{"compound": "Ga2Cd2HgAs2Se2S", "space_group": "#44", "method": "r2SCAN meta-GGA", "formation energy per atom [eV/atom]": -0.51}
{"compound": "Sb2O3F3", "space_group": "R32", "method": "r2SCAN meta-GGA", "polarization contrast in reflectance at 555 nm [points]": 9}
{"compound": "ScBa6LiTe4S6(21-30) slab", "space_group": "#147", "method": "r2SCAN+rVV10", "surface energy [J/m^2]": 0.51}
{"compound": "Y3O2Cl", "space_group": "#194", "method": "r2SCAN meta-GGA", "formation energy per atom [eV/atom]": -2.49}
{"compound": "Bi2Al9Sb9", "space_group": "#160", "method": "r2SCAN meta-GGA", "remark": "with spin-orbit coupling", "energy above the convex hull of competing phases [meV atom⁻¹]": 42}
{"compound": "Tl2NaCl3", "space_group": "#65", "method": "r2SCAN meta-GGA", "crystallographic density Dx [g cm⁻³]": 5.18, "energy above the convex hull of competing phases [meV atom⁻¹]": 26}
{"compound": "WRe2N", "space_group": "P-6m2", "method": "r2SCAN meta-GGA", "cohesive energy (E_coh) [eV/atom]": 7.12, "DOS at EF [per eV per atom]": 0.298}
{"compound": "CdUPN", "space_group": "#129", "method": "HSE06 hybrid DFT", "calculated smallest valence-to-conduction band separation at the same k-point [eV]": 0.51}
{"compound": "Ag4MgBa", "space_group": "#65", "method": "r2SCAN meta-GGA", "net magnetic moment μ [μB per atom]": 0.00}
{"compound": "Fe3ScO6", "space_group": "Ia-3", "method": "r2SCAN meta-GGA", "B0 [GPa]": 197}
{"compound": "Hf8O15", "space_group": "#1", "method": "r2SCAN meta-GGA", "formation energy per atom [eV/atom]": -3.67}
{"compound": "MoNS", "space_group": "#166", "method": "DD-r2SCANH with spin-orbit coupling", "calculated energy gap [eV]": 1.97}